First-principles data

r²SCAN+U+rVV10 shifted to the HSE06 gap run on FePbCs2Cl6 in No. 71 finished: direct optical absorption onset E_onset at 10 μm⁻¹ = 4.36 eV, α_dir(589 nm) = 0.00 per μm, η_max of an ideal 0.5 μm thick solar cell (direct transitions only) = 0.1 %